{"formula": "a-InGaZnO4 (cooling rate 3 K/ps)", "case": "O atom (bonded to 1 In, 1 Ga and 1 Zn at 1.81 to 2.09 Å), defect-free quenched configuration #3", "xc": "HSE06 on r2SCAN geometries", "remark": "such values missed their lab check; a learned potential made the glass", "electric quadrupole coupling constant C_Q of the O-17 nucleus [MHz]": 5.12}